Simulation summary

When Ta2Nb2CN (P3m1) (+1% biaxial strain in the (11-20) plane) is calculated with GGA-PBEsol, the density of states within about 0.2 eV of the Fermi energy is 0.383 states/eV per atom, the energy relative to the unstrained structure is 4.211 meV atom⁻¹ and the mean biaxial stress (tension positive) is 4.920 GPa.